When Mg2B24C (space group P-4n2) is calculated with DFT (r2SCAN), the average Mg vibrational frequency ω_av is 316 1/cm, the average B vibrational frequency ω_av is 716 1/cm and the average C vibrational frequency ω_av is 718 1/cm.
We ran DFT (r2SCAN) on BaCu2Ga (space group R-3m) and found that its average Ba vibrational frequency ω_av is 68 1/cm, its average Cu vibrational frequency ω_av is 139 1/cm and its average Ga vibrational frequency ω_av is 138 1/cm.
We ran DFT (r2SCAN) on ZrNiGe half-Heusler and found that its average Zr vibrational frequency ω_av is 189 1/cm, its average Ni vibrational frequency ω_av is 210 1/cm and its average Ge vibrational frequency ω_av is 186 1/cm.
We ran r²SCAN+rVV10 on NH4CN7 (space group P21) and found that its average C vibrational frequency ω_av is 942 1/cm, its average H vibrational frequency ω_av is 1731 1/cm and its average N vibrational frequency ω_av is 678 1/cm.
When MgPtTaO6 (space group P42nm) is calculated with DFT (r2SCAN), the average Mg vibrational frequency ω_av is 315 1/cm, the average Pt vibrational frequency ω_av is 208 1/cm, the average Ta vibrational frequency ω_av is 133 1/cm and the average O vibrational frequency ω_av is 454 1/cm.
When AgCuF4 (space group P21/c) is calculated with DFT (r2SCAN), the average Ag vibrational frequency ω_av is 139 1/cm, the average Cu vibrational frequency ω_av is 220 1/cm and the average F vibrational frequency ω_av is 266 1/cm.
We ran r²SCAN+rVV10 on CsSmCdSe3 (space group Cmcm) and found that its average Cs vibrational frequency ω_av is 54 1/cm, its average Sm vibrational frequency ω_av is 99 1/cm, its average Cd vibrational frequency ω_av is 108 1/cm and its average Se vibrational frequency ω_av is 133 1/cm.
When K3VO(CO3)(O2)2 (space group Cm) is calculated with DFT (r2SCAN), the average K vibrational frequency ω_av is 126 1/cm, the average V vibrational frequency ω_av is 398 1/cm, the average C vibrational frequency ω_av is 1000 1/cm and the average O vibrational frequency ω_av is 449 1/cm.
We ran r²SCAN+U on CaFeO2Cl (space group C2/m) and found that its average Ca vibrational frequency ω_av is 202 1/cm, its average Fe vibrational frequency ω_av is 258 1/cm, its average O vibrational frequency ω_av is 430 1/cm and its average Cl vibrational frequency ω_av is 147 1/cm.
When aluminate sodalite Cd4Al6O12Te is calculated with DFT (r2SCAN), the average Cd vibrational frequency ω_av is 117 1/cm, the average Al vibrational frequency ω_av is 485 1/cm, the average O vibrational frequency ω_av is 481 1/cm and the average Te vibrational frequency ω_av is 110 1/cm.
We ran r²SCAN+U on CaLa2FeO6 (space group P-1) and found that its average Ca vibrational frequency ω_av is 285 1/cm, its average La vibrational frequency ω_av is 120 1/cm, its average Fe vibrational frequency ω_av is 350 1/cm and its average O vibrational frequency ω_av is 383 1/cm.
We ran r²SCAN+U on CrSnSbO6 (space group P42nm) and found that its average Cr vibrational frequency ω_av is 319 1/cm, its average Sn vibrational frequency ω_av is 216 1/cm, its average Sb vibrational frequency ω_av is 243 1/cm and its average O vibrational frequency ω_av is 486 1/cm.
We ran DFT (r2SCAN) on TaMnRuSn (space group F-43m) and found that its arithmetic mean of the phonon frequencies is 185 1/cm, its θ_D (from mean phonon frequency) is 356 K, its widest gap in the phonon density of states is 0 1/cm, its zero-point energy is 34.5 meV per atom and its c_V(298 K) is 0.204 J/g·K.
We ran r²SCAN+rVV10 on Hg3AsSe4I (space group P63mc) and found that its average Hg vibrational frequency ω_av is 60 1/cm, its average As vibrational frequency ω_av is 166 1/cm, its average Se vibrational frequency ω_av is 146 1/cm and its average I vibrational frequency ω_av is 67 1/cm.
When Sr3AgPtO6 (space group R-3c) is calculated with DFT (r2SCAN), the average Ag vibrational frequency ω_av is 92 1/cm, the average Sr vibrational frequency ω_av is 138 1/cm, the average Pt vibrational frequency ω_av is 198 1/cm and the average O vibrational frequency ω_av is 372 1/cm.
When Cu2(CH4N2S)(CN)2 (space group P21) is calculated with DFT (r2SCAN), the average Cu vibrational frequency ω_av is 143 1/cm, the average C vibrational frequency ω_av is 736 1/cm, the average N vibrational frequency ω_av is 604 1/cm, the average H vibrational frequency ω_av is 1683 1/cm and the average S vibrational frequency ω_av is 291 1/cm.
When Y3CuGeSe7 (space group P63) is calculated with DFT (r2SCAN), the average Y vibrational frequency ω_av is 125 1/cm, the average Cu vibrational frequency ω_av is 137 1/cm, the average Ge vibrational frequency ω_av is 207 1/cm and the average Se vibrational frequency ω_av is 146 1/cm.
We ran DFT (r2SCAN) on Cu3AsSe2S2 (space group C2) and found that its average Cu vibrational frequency ω_av is 123 1/cm, its average As vibrational frequency ω_av is 178 1/cm, its average Se vibrational frequency ω_av is 148 1/cm and its average S vibrational frequency ω_av is 251 1/cm.
We ran DFT (r2SCAN) on MgHfN2 (space group I41/amd) and found that its average Mg vibrational frequency ω_av is 303 1/cm, its average Hf vibrational frequency ω_av is 153 1/cm and its average N vibrational frequency ω_av is 505 1/cm.
When BaNiN3 (space group C2/m) is calculated with DFT (r2SCAN), the average Ba vibrational frequency ω_av is 95 1/cm, the average Ni vibrational frequency ω_av is 246 1/cm and the average N vibrational frequency ω_av is 537 1/cm.
When Mn5Si3-type Zr5Si3 is calculated with DFT (r2SCAN), the average Zr vibrational frequency ω_av is 170 1/cm and the average Si vibrational frequency ω_av is 289 1/cm.
When CoSeO4·H2O (space group C2/c) is calculated with r²SCAN+U, the average Co vibrational frequency ω_av is 201 1/cm, the average H vibrational frequency ω_av is 1702 1/cm, the average Se vibrational frequency ω_av is 339 1/cm and the average O vibrational frequency ω_av is 449 1/cm.
We ran r²SCAN+U on CoV3O8 (space group P1) and found that its average Co vibrational frequency ω_av is 219 1/cm, its average V vibrational frequency ω_av is 337 1/cm and its average O vibrational frequency ω_av is 440 1/cm.
When Zr2InN (space group P63/mmc) is calculated with DFT (r2SCAN), the average Zr vibrational frequency ω_av is 189 1/cm, the average In vibrational frequency ω_av is 107 1/cm and the average N vibrational frequency ω_av is 462 1/cm.
We ran DFT (r2SCAN) on CaCuP (space group P63/mmc) and found that its arithmetic mean of the phonon frequencies is 195 1/cm, its θ_D (from mean phonon frequency) is 374 K, its widest gap in the phonon density of states is 16 1/cm, its zero-point energy is 36.2 meV per atom and its c_V(298 K) is 0.512 J/g·K.
We ran DFT (r2SCAN) on Ta3B2 (space group P4/mbm) and found that its average Ta vibrational frequency ω_av is 171 1/cm and its average B vibrational frequency ω_av is 536 1/cm.
We ran r²SCAN+rVV10 on bismuth iodide (BiI3) (space group P-31m) and found that its average Bi vibrational frequency ω_av is 74 1/cm and its average I vibrational frequency ω_av is 72 1/cm.
We ran r²SCAN+U on BaMg4Mn6O15 (space group Im-3m) and found that its average Ba vibrational frequency ω_av is 47 1/cm, its average Mg vibrational frequency ω_av is 342 1/cm, its average Mn vibrational frequency ω_av is 307 1/cm and its average O vibrational frequency ω_av is 420 1/cm.
We ran DFT (r2SCAN) on calcium indate (CaIn2O4) (space group Cmcm) and found that its average Ca vibrational frequency ω_av is 221 1/cm, its average In vibrational frequency ω_av is 174 1/cm and its average O vibrational frequency ω_av is 398 1/cm.
We ran DFT (r2SCAN) on GeSiO4 (space group P3121) and found that its average Ge vibrational frequency ω_av is 307 1/cm, its average Si vibrational frequency ω_av is 595 1/cm and its average O vibrational frequency ω_av is 521 1/cm.
When spinel zinc manganite is calculated with r²SCAN+U, the average Zn vibrational frequency ω_av is 183 1/cm, the average Mn vibrational frequency ω_av is 281 1/cm and the average O vibrational frequency ω_av is 450 1/cm.
When MnIn2F6 (space group P-1) is calculated with r²SCAN+U, the average Mn vibrational frequency ω_av is 191 1/cm, the average In vibrational frequency ω_av is 141 1/cm and the average F vibrational frequency ω_av is 259 1/cm.